DFT results

| formula | system | theory | remark | O-H bond length, charge state 0 [Å] | ν̃_harm(O-H), charge state 0 [cm⁻¹] | anharmonic O–H stretch-mode frequency at charge state 0 [cm⁻¹] | harmonic O–deuterium stretch wavenumber, q = 0 [cm⁻¹] | anharmonic O-D stretching frequency, charge state 0 [cm⁻¹] |
|---|---|---|---|---|---|---|---|---|
| an O dangling bond (backed by one Hf) with added H near the interface of amorphous HfO2 on monolayer MoS2 | 2.0 Å into the amorphous HfO2 from interface 1 | r2SCAN+rVV10 | one site in one model; this method missed its lab check | 0.974 | 3537 | 3274 | 2575 | 2437 |
| Mg on Ga's site with added H near the interface of Al2O3 on GaN(0001) | 0.6 Å into the GaN from interface 1, the Ga face, (0001), of GaN against Al2O3 | DFT (r2SCAN) | one site in one model; this method missed its lab check | 0.973 | 3639 | 3459 | 2649 | 2553 |